At the r2SCAN+U shifted to the HSE06 gap level, tetragonal Na2LaCeF8 (No. 119) shows a photon energy at which the direct absorption coefficient reaches 1 μm⁻¹ of 5.81 eV, a theoretical absorption threshold measured from the band-gap energy of 1.13 eV, a photon energy at which the direct absorption coefficient reaches 10 μm⁻¹ of 10.30 eV, a coefficient of direct absorption for 589 nm light of 0.00 per μm and a photovoltaic efficiency limit of a 0.5 μm film from direct optical transitions of 0.0 %. At the r2SCAN+rVV10 shifted to the HSE06 gap level, Cs2CaCuBr5 (Cmc21) shows a photon energy at which the direct absorption coefficient reaches 1 μm⁻¹ of 3.91 eV, a theoretical absorption threshold measured from the band-gap energy of 0.09 eV, a photon energy at which the direct absorption coefficient reaches 10 μm⁻¹ of 5.42 eV, a coefficient of direct absorption for 589 nm light of 0.00 per μm and a photovoltaic efficiency limit of a 0.5 μm film from direct optical transitions of 0.1 %.